Computed values

TiSnTaS6 [P3m1], +1% uniaxial strain along [11-20] by r2SCAN => calculated E_gap 0.00 eV